crystal, system, method, remark, result
amorphous HfO₂ surface with 6.7 OH groups per nm², "band of the O-H stretch of OH bonded to Hf and Mo (one mode per cell) at the reacting site after the step O-H* + MoO2Cl2 → O-MoO2Cl* + HCl, computational cell 1.2 nm² in area", rev-vdW-DF2, "not checked against measurements; one small patch, and a learned potential made the glass; the product may have lower forms", IR band intensity per simulation cell (electric field along the surface normal) 5.0 km/mol
Si-Si oxidation in the SiH₂(SiH₃)-SiH₃ silicon cluster model by H₂O₂(aq), "2 more waters included explicitly, 1 mol dm⁻³ etchant, oxidation proceeds stepwise", LC-ωPBE-D3(BJ)/SMD//B3LYP-D4, this method missed its lab check, complexation free energy at 25 °C (reactant complex minus separated reactants) 24.6 kJ/mol; Gibbs free energy change at 25 °C from the separated reactants to transition state 1 (Si-O bond-forming step) 124.3 kJ/mol; Gibbs free energy of the intermediate (bond intact) relative to the separated reactants at 25 °C 116.5 kJ/mol; free energy of the second transition state (formation of the Si-O bond with cleavage of the Si-Si and O-O bonds) with respect to the isolated reactants at 25 °C 130.7 kJ/mol; ΔG of the product complex vs. separated reactants (25 °C) -457.6 kJ/mol